DFT-HSE06 predicts that TaTiPt10 [Pmmm, no. 47] has a density of electronic states g(E) within roughly 0.4 eV on either side of the Fermi level of 0.545 states/eV per atom.

DFT-PBEsol predicts that LuPdAl [Pnma, no. 62] (-1.5% [001] uniaxial strain) has a density of electronic states g(E) within roughly 0.4 eV on either side of the Fermi level of 0.472 states/eV per atom, an E_strain of 1.077 meV per atom and a longitudinal stress in uniaxial tension (+) or compression (−) of -1.371 GPa.

OFR2 predicts that Ta2TiSi2C5 [P3m1, no. 156] (P3m1 ordering, 10% unlike pairs) has a density of electronic states g(E) within roughly 0.4 eV on either side of the Fermi level of 0.262 states/eV per atom.

optB86b-vdW gives Ti6PdSn [R-3] a density of electronic states g(E) within roughly 0.4 eV on either side of the Fermi level of 1.272 states/eV per atom.

vdW-DF2 gives Cr4ZrSe8 [P-3m1, no. 164] (NSP calculation) a density of electronic states g(E) within roughly 0.4 eV on either side of the Fermi level of 1.305 states/eV per atom.

DFT (LDA) gives Mo3Co4Ni5 [P4/mmm, no. 123] (same cell size and shape as Fe3Co4Ni5) a density of electronic states g(E) within roughly 0.4 eV on either side of the Fermi level of 1.188 states/eV per atom.

MGGAC gives IrCr2SbO8 [Cmmm, no. 65] (remark: doubtful) a density of electronic states g(E) within roughly 0.4 eV on either side of the Fermi level of 0.186 states/eV per atom, a spin polarization ratio near the Fermi energy of 91.96 % and a maximum site-projected spin moment of 2.686 Bohr magnetons.

DFT-PBEsol predicts that MgNi2O4 [I41/a, no. 88] (FM state) has a density of electronic states g(E) within roughly 0.4 eV on either side of the Fermi level of 0.372 states/eV per atom, a spin polarization ratio near the Fermi energy of 67.74 % and a maximum site-projected spin moment of 0.722 Bohr magnetons.